Simulation summary

1. SnP₂O₆F₂ (space group P3̄), 2D sheet, 1-layer: r2SCAN (remark: doubtful: it includes the strain energy of another functional's geometry) ΔEf -2.43 eV per atom
2. TiMo3N4 (space group P63/mmc): LDA (remark: doubtful: it includes the strain energy of another functional's geometry) ΔEf -1.34 eV per atom
3. corundum-type In₂O₃ (space group R3̄c): r2SCAN ΔEf -1.86 eV per atom [expt.: formation enthalpy -925.92 kJ/mol (α, 298 K)]
4. Sn₆B₃O₉BrCl₂ (space group R3): HSE06 ΔEf -1.66 eV per atom
5. Pt₃W (space group P6₃/mmc): LAK (remark: doubtful: it includes the strain energy of another functional's geometry) ΔEf -0.17 eV per atom
6. ordered InGaS₀.₅Te₂.₅ (space group Cm): PET-OMat-S (machine-learned potential) ΔEf -0.34 eV per atom
7. Al₇Au₂Y₃ (space group R3̄m): HSE06 (remark: doubtful: it includes the strain energy of another functional's geometry) ΔEf -0.67 eV per atom
8. Zn2Mo3O8 (space group P63mc): HSE06 (remark: doubtful: it includes the strain energy of another functional's geometry) ΔEf -1.78 eV per atom
9. Zr3TaSe7Te (space group Cm), sheet, 1 layer: MACE-MPA-0 (machine-learned potential) (remark: doubtful: it includes the strain energy of another functional's geometry) ΔEf -1.13 eV per atom
10. ordered Mg₁.₅Zn₀.₂₅Cd₀.₂₅IrSi (space group Cm): optPBE-vdW (remark: doubtful: it includes the strain energy of another functional's geometry) ΔEf -0.52 eV per atom
11. Ti₂SnSe₆ (space group P3̄1m): rev-vdW-DF2 ΔEf -0.82 eV per atom
12. La2Ti2O7 (space group C2/m): MACE-MPA-0 (machine-learned potential) ΔEf -3.48 eV per atom
13. Cu₂AgPSe₄ (space group I4̄2m): LDA (remark: doubtful: it includes the strain energy of another functional's geometry) ΔEf 0.00 eV per atom
14. Co₈Ti₃LiSi₄ (space group Pm3̄m): PET-OMat-S (machine-learned potential) ΔEf -0.63 eV per atom
15. AlGa₂LaMg (space group I4̄m2): MACE-MPA-0 (machine-learned potential) ΔEf -0.50 eV per atom
16. Cd2Mg3ZnO6 (space group Cm): SCAN+rVV10 (remark: doubtful: it includes the strain energy of another functional's geometry) ΔEf -2.16 eV per atom
17. AlB2-type CrB₂: r2SCAN+rVV10 (remark: doubtful: it includes the strain energy of another functional's geometry) ΔEf -0.32 eV per atom [expt.: formation enthalpy -0.449 eV/atom (298 K)]
18. CdPb₄Te₅ (space group Immm): r2SCAN ΔEf -0.48 eV per atom
19. ordered In₀.₅Ga₂.₅Sb₁.₅As₀.₅Bi (space group Pmm2): PET-MAD-S 1.6 (machine-learned potential) ΔEf -0.17 eV per atom
20. Al₂BaS₂Se₂ (space group Cccm): r2SCAN+D3(BJ) (remark: doubtful: it includes the strain energy of another functional's geometry) ΔEf -1.66 eV per atom
21. In₂AuAg₃Ba₃ (space group Cm): PBEsol ΔEf -0.39 eV per atom
22. TiCaF₆ (space group C2/m): SevenNet-l3i5 (machine-learned potential) ΔEf -3.70 eV per atom
23. In₃Gd₂Yb (space group P3̄m1): PBEsol ΔEf -0.53 eV per atom
24. BiSn₂Ga (space group I4̄2d): r2SCAN ΔEf 0.04 eV per atom